Calculated properties

* MgSn3 (I4/mmm), Ga_Sn (site 2 of 2), 1/24 substitution: AM05 (remark: doubtful: it includes the strain energy of another functional's geometry) substitution energy E_sub 0.01 eV
* strontium stannate (Imma), Mo_Sn, 1/8 substitution: DFT (PBEsol) (remark: doubtful: the cell isn't fully relaxed) net magnetic moment of the simulation cell (spin only) 1.926 μ_B, highest spin magnetic moment among all atomic sites 1.092 μ_B
* Nb3Cr (Fm-3m), (110) surface, 11.2 Å film: SOGGA DOS within ~0.2 eV of E_F 1.172 states/eV per atom
* Ti2ZnN, (10-10) film, about 13 Å thick, with Hf for the outermost Ti: HSE06 hybrid DFT DOS within ~0.2 eV of E_F 0.378 states/eV per atom
* BaAu3Si (P21/m), Pb substituting for Si, 1 in 6: HSE06 hybrid DFT DOS within ~0.4 eV of E_F 0.306 states/eV per atom
* ordered Zr0.5Ti0.5Mn2 (P-3m1), (10-10) surface, 12.4 Å thick film: HSE06 hybrid DFT calculated energy band gap 0.00 eV
* Sr2MnNi3Ge4 (C222), Zn substituting for Ni (5-fold site), 1 in 9: optPBE-vdW DOS within ~0.4 eV of E_F 0.613 states/eV per atom, spin polarization near E_F 0.98 %, net magnetic moment of the simulation cell (spin only) 8.012 μ_B, highest spin magnetic moment among all atomic sites 3.030 μ_B
* IrMo2Rh5 (Amm2), neutral Mo_Rh (site 2 of 3), 32-atom supercell: r2SCAN meta-GGA DOS within ~0.4 eV of E_F 0.704 states/eV per atom
* PtSe3TeTi (P3m1), neutral V_Se (site 1 of 3), supercell size: 24 atoms, reference: pure elements: r²SCAN+rVV10 (remark: doubtful: it includes the strain energy of another functional's geometry) ΔE_f 2.71 eV
* ordered Cd0.5Hg0.5S0.25Te0.75 (R3m), (11-20) surface, 9.0 Å thick film: HSEsol EA 4.10 eV
* Cu3Sr (R-3m), (11-20) surface, 4.2 Å thick film: rev-vdW-DF2 (remark: doubtful: it includes the strain energy of another functional's geometry) surface energy per unit area 1.03 J/m2
* Cs2SbTl (Imm2), (100) surface, 13.8 Å thick film: r²SCAN+D3(BJ)-ATM+SOC calculated minimum direct band gap 0.515 eV
* ordered In0.6Ga0.4As0.3P0.3Sb0.4 (C222): GAM enthalpy of formation -0.09 eV atom⁻¹
* AuBiOS (Cmme), Si_Bi, 1/8 substitution: DFT (PBEsol) substitution energy E_sub -0.59 eV
* HfSn3SSe7 (P3m1), Sb substituting for Se (site 4 of 7), 1 in 21: rev-vdW-DF2 (remark: doubtful: the moment doesn't fit the electron count, so bands are partly filled on this k-mesh) calculated electronic gap between occupied and empty levels 0.000 eV
* Cd2S2SeSn (P3m1), (11-20) surface, 7.9 Å thick film: r²SCAN+D3(BJ) ionisation energy 4.63 eV
* AuBaLaTe3 (P21/m), neutral Ba_La, supercell size: 24 atoms, reference: pure elements: HSE06 hybrid DFT (remark: doubtful: it includes the strain energy of another functional's geometry) ΔE_f 1.65 eV
* Cu4Ga6La (P-6m2), neutral La_Cu (8-fold site), supercell size: 33 atoms, reference: pure elements: BEEF-vdW (remark: doubtful: it includes the strain energy of another functional's geometry) ΔE_f 2.70 eV
* AuBa2IO2 (R-3m), (11-20) surface, 10.8 Å thick film: HSE06 hybrid DFT EA 1.59 eV
* YZr5Zn6 (Immm), neutral Zn-on-Zr antisite (site 2 of 3), 24-atom cell: OFR2 DOS within ~0.4 eV of E_F 0.660 states/eV per atom
* In4Ir3Rh (I4/mmm): DFT (PBEsol) DOS within ~0.2 eV of E_F 0.512 states/eV per atom
* In2N4ScY (P4mm), (110) surface, 9.4 Å thick film: DFT-LDA EA 3.51 eV
* TaMoAs4 (P2/m): MACE-MPA-0 (machine-learned potential) enthalpy of formation -0.36 eV atom⁻¹
* SScSe (P-1): PBEsol0 calculated width of the largest electronic gap close to E_F 2.465 eV, calculated electronic gap between occupied and empty levels 2.465 eV
* SnV5 (Cmmm), (100) surface, 4.3 Å thick film: r2SCAN meta-GGA workfunction 4.71 eV
* IrMg3Y4 (P4/mmm), Lu_Y (14-fold site), 1/16 substitution: r²SCAN+SOC DOS within ~0.4 eV of E_F 0.751 states/eV per atom
* Cu5IrNi6 (Immm): r2SCAN meta-GGA DOS within ~0.4 eV of E_F 0.974 states/eV per atom, spin polarization near E_F -42.23 %, highest spin magnetic moment among all atomic sites 0.645 μ_B
* CrNi5P (P4/mmm), As substituting for P, 1 in 4: r2SCAN meta-GGA cell length a 3.584 Å, c-axis lattice parameter 6.256 Å, average distance from the impurity site to the 8 nearest atoms 2.288 Å, relative variation of the volume per atom 1.481 %
* ordered In0.8Al0.2N (Cm), (010) surface, 3.4 Å thick film: DFT (PBEsol) (remark: doubtful: the cells may differ in a second way, such as a distortion that only some of them made, so their differences needn't come from the stated change) EA 4.11 eV
* Br6Li2Pt (P-31m), 2D sheet, number of layers: 2: rVV10 EA 5.41 eV
* NiCu3 (R-3m): HSE06 hybrid DFT elastic constant C33 236.3 GPa, elastic constant C44 32.24 GPa, polycrystalline Poisson's ratio ν (Hill average) 0.366, polycrystalline P-wave velocity 4.775 km/s, transverse acoustic velocity v_T in polycrystalline form 2.197 km/s, Debye temperature from elastic wave velocities 326.4 K
* O6RaSb2 (P-31m), Ge_Sb, 1/12 substitution: r2SCAN meta-GGA net magnetic moment of the simulation cell (spin only) 1 μ_B, highest spin magnetic moment among all atomic sites 0.137 μ_B